Task: estimate the r2SCAN+rVV10 result for ZnIn$_{2}$GeN$_{4}$ (space group I-42m).
Answer: net moment 0.0 μB per atom

Q: What does r²SCAN give for ordered Hf$_{0.8}$Zr$_{0.2}$N (space group I4/m)?
A: The bulk modulus is 278 GPa.

Q: What does r2SCAN0 give for Zn$_{8}$Ti$_{7}$NbF$_{48}$ (space group R-3)?
A: The calculated band gap is 2.8 eV.

Q: What does r²SCAN give for the (10-14) surface of MgScAlO4 (space group R3m) (remark: may be polar)?
A: The surface energy is 1.7 J/m².

Q: What does r²SCAN give for Zr4Cu3As8 (space group P-4m2)?
A: The volume is 18 Å³ per atom.

Task: estimate the r2SCAN+rVV10 result for Sr2Ca2Bi2S (space group I4/mmm).
Answer: net moment 0.0 μB per atom

Task: estimate the r²SCAN result for a C$_{i}$ center in Nb$_{3}$N (space group Pnma).
Answer: binding energy of one added C atom 0.79 eV, volume that one added C atom takes up 3.2 Å³ and change of the cell's net moment with one C atom added 0.00 μB

Task: estimate the band alignment in G0W0 (on r2SCAN's bands) result for Sc$_{4}$O$_{4}$Se$_{3}$(100) surface (space group Amm2) (remark: a learned potential puts a cut that couldn't be used 0.12 J/m² lower; the crystal distorts in a learned potential).
Answer: electron affinity by G0W0 4.16 eV, barrier for holes from silicon by G0W0 at the most stable face -0.19 eV, limiting barrier from silicon by G0W0 -0.19 eV and barrier for electrons from silicon by G0W0 at the most stable face 0.46 eV

Q: What does RPBE give for TiNb$_{2}$Mo(010) surface (space group Immm)?
A: The adsorption energy of O by RPBE is -2.63 eV.

Task: estimate the r2SCAN+rVV10 result for Al$_{4}$GeTe$_{4}$ (space group I-4).
Answer: energy of formation -0.4 eV per atom

Q: What does r2SCAN+rVV10 give for Cs2K2Au (space group P4/mmm)?
A: The volume is 68 Å³ per atom.

Task: estimate the r²SCAN result for MgCoSi$_{2}$(010) surface (space group Cmcm) (remark: on (010), with the saddle 0.17 eV below the gas).
Answer: barrier to splitting gaseous NH3 in r2SCAN 0.00 eV